First-principles data

With transition-state theory on optB88-vdW//r2SCAN+rVV10 (no better than guessing on published processes), we obtain for the initial uptake of bis(ethylcyclopentadienyl)ruthenium with no inhibitor on bare tetragonal W2N(001), of the β-Mo2N type versus methylated amorphous SiO2 (a model of SiOCH), with 2.8 Si-CH3 and 1.4 OH per nm² (precursor at 10 Pa) (remark: r2SCAN+rVV10 missed its lab check on sticking probabilities; first steps on ideal surfaces, not a film's selectivity; one patch of a glass that a learned potential made; the slab has a lower form; the slab may have a lower form; this approach missed its lab check on selectivity; uptake on SiOCH may be too high; uptake on W2N(001) may be too high) a log10 of the uptake rate on W2N(001) over that on SiOCH at 250 °C of 14.7 and a log10 of the uptake rate on W2N(001) over that on SiOCH at 350 °C of 12.4.